Computed values

| formula | space group | functional | result | measured |
|---|---|---|---|---|
| NiAs-type PdTe | - | r2SCAN+rVV10 | mass per unit volume 9.04 g/cm3; decomposition energy ΔEd (compound minus competing phases) 15 meV per atom; energy of cohesion 3.81 eV atom⁻¹; N(EF) 0.52 per eV per atom | density = 9.18 g/cm³ (kotulskite, nickeline type), cohesive energy = 626 kJ/mol (heats of formation) |
| rubidium silver vanadium selenide Rb₂AgVSe₄ | Fddd | r2SCAN+rVV10 | net magnetic moment μ 0.00 μ_B/atom | - |